Computed values

compound & system & functional & remark & shortest distance from the molecule's O to the surface's Ti [Å] & vertical distance of the precursor's Mo above the undisturbed layer's highest heavy atom [Å] & net charge of the adsorbed molecule by Bader charge analysis [e] \\
\hline
bare TiN(100) & Mo(CO)6 adsorbed on a full inhibitor layer of trichloro(propyl)silane (bound by Si(nPr)Cl3 → SiC3H7Cl2* + Cl*; 1.7 per nm²), less one molecule per cell,, 1.78 nm² cell & r²SCAN+rVV10 & its electronic state is in doubt & 2.38 & -1.5 & -0.13 \\